At the r2SCAN level, Sr6AgIn (C2/m) shows a D(E) averaged from about 0.4 eV below to about 0.4 eV above E_F of 0.921 states/eV per atom. According to N12, the Ca_{Mg} defect (next to 3 Ni and 5 Rh) in Mg4 Ni1 Rh3 (R-3m) (site fraction 1/16) has a D(E) averaged from about 0.4 eV below to about 0.4 eV above E_F of 0.602 states/eV per atom. At the r2SCAN level, Al1 Ir1 Lu1 (P-62m) shows an a of 6.925 Å and a length of lattice vector c of 3.951 Å. According to r2SCAN, the (001) surface plane of Ag6 Mg1 Pd2 (C2/m) (12.0 Å thick layer) has an average nearest-neighbor distance of 2.792 Å, a slab thickness between the outermost nuclei of 10.20 Å and a shortest nearest-neighbor distance of 2.729 Å. According to TASK, the Sn_{Bi} defect (3-fold site) in Bi2 Ca1 O6 Ti1 (R3) (site fraction 1/6) has a total spin moment per cell of 1 μ_B and a largest atomic spin magnetic moment of 0.401 μ_B. At the PET-OMat-S (machine-learned potential) level, Fe1 Hf4 Pt1 (P4/mcc) shows a K_0 of 137 GPa. According to r2SCAN, the neutral Ba_{i} defect in Ba6 Hf1 O8 (Fm-3m) (30-atom host supercell) has a largest atomic shift in the host crystal of 0.077 Å. At the GW (G0W0@r²SCAN) level, the Cd_{Zn} defect in Ba2 Cl2 O2 Zn1 (C2/m) (site fraction 1/6) shows a computed largest eigenvalue gap in the neighborhood of the Fermi level of 5.709 eV and a computed E_LUMO − E_HOMO of 5.709 eV. At the vdW-DF3-opt1 level, Au1 Pt2 Zn7 (P3m1) (remark: doubtful: it includes the strain energy of another functional's geometry) shows an E_f of -0.2 eV atom⁻¹. According to r²SCAN+D3(BJ), the neutral Se_{Pt} defect (next to 6 Se) in Pt2 S1 Se5 Sn1 (P3m1) (36-atom host supercell) has an average outward displacement of the defect's nearest neighbors of 0.140 Å and a largest atomic shift in the host crystal of 0.148 Å. According to r2SCAN, a neutral O interstitial in CoPdNi2 (I-4m2) (32-atom cell) has a largest atomic shift in the host crystal of 0.415 Å. According to SevenNet-l3i5+D3(BJ) (machine-learned potential), the neutral S_{Se} defect (site 3 of 3) in ordered InTe0.375Se0.375S0.25 (Pm) (32-site supercell, all Δμ = 0 relative to the elemental phases) has a ΔE_f of -0.2 eV. According to HSE06, the Ti_{Ge} defect in orthorhombic perovskite zinc metagermanate (with 25% titanium) has an a of 5.109 Å, a b-axis length of 7.344 Å, a length of lattice vector c of 5.012 Å, a mean dopant–neighbour distance over the 6 closest atoms of 1.950 Å and an atomic volume change ΔΩ/Ω_0 of 1.702 %. According to HSE06, the (10-10) surface of Sr2PtIn6 (P-3m1) (17.1 Å film) (remark: doubtful) has a D(E) averaged from about 0.2 eV below to about 0.2 eV above E_F of 0.448 states/eV per atom. According to r2SCAN, the Ag_{Pd} defect (site 1 of 7) in As1 Pd14 Zn1 (Amm2) (site fraction 1/28) has an a of 8.931 Å, a b-axis length of 5.786 Å, a length of lattice vector c of 9.275 Å, a mean dopant–neighbour distance over the 12 closest atoms of 2.828 Å and an atomic volume change ΔΩ/Ω_0 of 0.453 %. At the rVV10 level, a neutral vanadium antisite on the tellurium site in Pt2 Se4 Te2 V1 (C2/m) (27-site supercell, all Δμ = 0 relative to the elemental phases) shows a ΔE_f of 1.2 eV. According to r2SCAN, Hf5 Ru6 Ta1 (Immm) has a D(E) averaged from about 0.4 eV below to about 0.4 eV above E_F of 0.424 states/eV per atom. According to r2SCAN, Ga1 Mg1 Sc1 (P31m) has a D(E) averaged from about 0.4 eV below to about 0.4 eV above E_F of 0.368 states/eV per atom. According to r²SCAN+D3(BJ), Br2 Cl4 Ti3 (P1) (remark: doubtful) has a CBM effective mass of 1.16 m_e. At the LDA level, Ir2 O8 Ru1 Ti1 (Imm2) (remark: doubtful: it includes the strain energy of another functional's geometry) shows an E_f of -1.7 eV atom⁻¹. According to r²SCAN+rVV10, the neutral Sc_{Al} defect in Al1 Pt3 Sc2 (R-3m) (24-site supercell, all Δμ = 0 relative to the elemental phases) has a ΔE_f of 0.8 eV. At the SOGGA level, the In_{Sn} defect (site 1 of 4) in Ag11 Ni1 Sn4 (Pmm2) (site fraction 1/8) shows a D(E) averaged from about 0.4 eV below to about 0.4 eV above E_F of 0.330 states/eV per atom. According to r2SCAN, the Zn_{Mg} defect in C1 Mg1 Sc2 Sn1 (P2/m) (site fraction 1/6) has a D(E) averaged from about 0.4 eV below to about 0.4 eV above E_F of 0.162 states/eV per atom. According to r2SCAN, the I_{Te} defect in Ag3 Ba1 Te3 (R-3) (site fraction 1/12) has a D(E) averaged from about 0.4 eV below to about 0.4 eV above E_F of 0.489 states/eV per atom. According to r2SCAN, Cr substituting for Mn in MnCuZn6 (P4/mmm) (1 in 4) has a D(E) averaged from about 0.4 eV below to about 0.4 eV above E_F of 0.286 states/eV per atom, a degree of spin polarisation around E_F of -22.83 % and a largest atomic spin magnetic moment of 3.739 μ_B. According to LDA, the C_{Se} defect in lead diselenide (I4/mcm) (with 25% carbon) (remark: doubtful) has a computed E_LUMO − E_HOMO of 0.000 eV. According to LDA, the (110) surface plane of Al1 Au2 Pd2 (I4/mmm) (8.2 Å thick layer) has a D(E) averaged from about 0.2 eV below to about 0.2 eV above E_F of 0.258 states/eV per atom. According to PBEsol, the Cu_{Au} defect in Au1 O2 Pd1 (P6_3/mmc) (site fraction 1/8) has a substitution energy of -0.4 eV. At the vdW-DF-cx level, the neutral V_{Al} defect (next to 3 Cu and 3 Pt) in Al6 Cu1 Ni1 Pt2 (P3m1) (30-site supercell, all Δμ = 0 relative to the elemental phases) (remark: doubtful: it includes the strain energy of another functional's geometry) shows a ΔE_f of 1.7 eV. According to HSE06, the (010) surface plane of ordered K0.5Li0.5Br (Cmcm) (21.7 Å thick layer) has a computed E_gap of 5.2 eV. At the LDA level, the (010) surface plane of Be2 Te3 Zn1 (Cc) (12.2 Å thick layer) shows an E_vac − E_VBM of 5.4 eV. At the PBEsol level, BaInAlTe4 (P4/nbm) shows a CBM effective mass of 0.22 m_e.